rev-vdW-DF2 predicts that PtTe (space group R-3m) has a ΔE_f of -0.27 eV/atom.

r²SCAN+U gives NiTcF₆ (space group I4/m) a ΔE_f of -2.40 eV/atom.